First-principles data

compound & space group & functional & anisotropic Eliashberg T$_{c}$ (r2SCAN) [K] & experiment \\
\hline
monoclinic Sc$_{5}$CO$_{5}$ & C2/m, No. 12 & anisotropic Eliashberg theory in r2SCAN & 0.0 & - \\
B1 ZrN & - & anisotropic Eliashberg theory in r2SCAN & 14.3 & superconducting temperature 10.7 K (NaCl structure, approximate) \\
trigonal Ba$_{3}$O$_{2}$Cl & P$\bar{3}$m1, No. 164 & anisotropic Eliashberg theory in r2SCAN & 1.1 & - \\
V$_{2}$AlC MAX phase & P6$_{3}$/mmc, No. 194 & anisotropic Eliashberg theory in r2SCAN & 0.3 & - \\
monoclinic Sc$_{3}$SbTe$_{2}$ & C2/c, No. 15 & anisotropic Eliashberg theory in r2SCAN & 0.1 & - \\
monoclinic Lu$_{5}$SbTe$_{5}$ & C2/m, No. 12 & anisotropic Eliashberg theory in r2SCAN & 0.0 & - \\
monoclinic Rb$_{6}$KO & C2/c, No. 15 & anisotropic Eliashberg theory in r2SCAN & 0.0 & - \\
orthorhombic Sc$_{4}$Ga$_{3}$Ge & Imm2, No. 44 & anisotropic Eliashberg theory in r2SCAN & 0.7 & - \\
orthorhombic Ba$_{4}$Ag$_{3}$Zn & Pmm2, No. 25 & anisotropic Eliashberg theory in r2SCAN & 0.2 & - \\
rhombohedral ScHfN$_{2}$ & R$\bar{3}$m, No. 166 & anisotropic Eliashberg theory in r2SCAN & 1.4 & - \\
cubic LaPd$_{3}$S$_{4}$ & Pm$\bar{3}$n, No. 223 & anisotropic Eliashberg theory in r2SCAN & 0.6 & - \\
orthorhombic Sc$_{2}$ZrN$_{3}$ & Immm, No. 71 & anisotropic Eliashberg theory in r2SCAN & 0.5 & - \\